Computed values

AuCu9Ga2 in P3m1, (0001) in-plane biaxial strain of +1.6%, no out-of-plane cell relaxation by GGA-PBE -> ⟨dNN⟩ 2.607 angstrom, minimum first-shell distance around Au 2.773 angstrom, largest Au–ligand distance in the first coordination shell 2.806 angstrom
InSe, sheet, both in-plane lattice constants changed by +1% by GGA-PBE -> ⟨dNN⟩ 2.692 angstrom, height difference Δz between the highest and lowest atoms 5.338 angstrom, minimum first-shell distance around In 2.692 angstrom, largest In–ligand distance in the first coordination shell 2.828 angstrom
Bi2Te3, sheet, -1% biaxial strain in its plane by GGA-PBEsol -> ⟨dNN⟩ 3.072 angstrom, height difference Δz between the highest and lowest atoms 7.587 angstrom, minimum first-shell distance around Te 3.034 angstrom, largest Te–ligand distance in the first coordination shell 3.222 angstrom
Li8SrCaB4O12 in P2/m, +3% shear strain between [001] and [010] by GGA-PBE -> ⟨dNN⟩ 1.652 angstrom, minimum first-shell distance around O 1.388 angstrom, largest O–ligand distance in the first coordination shell 1.406 angstrom